PET-OMAD-S (machine-learned potential) predicts that half-Heusler LuNiSb [F-43m] has a shear modulus (Hill average) of 54.22 GPa, a Young's modulus (Hill average) of 139.2 GPa, an elastic constant C11 of 205.4 GPa, an elastic constant C12 of 57.98 GPa, an elastic constant C44 of 44.07 GPa and a Poisson's ratio (Hill average) of 0.283.